We ran HSE06 on a (001)-oriented MgCd2ZnTe4 surface (I-4) (terminated by Mg (out of MgCd) over 2 Te, from the bulk band edges) and found that its ionization energy is 6.79 eV.

When a (110)-oriented SiO2 surface (Cc) (terminated by O over SiO, from the bulk band edges) is calculated with HSE06, the ionization energy is 10.84 eV. Measurements on SiO2 (amorphous) find an ionisation energy of 9.4 eV.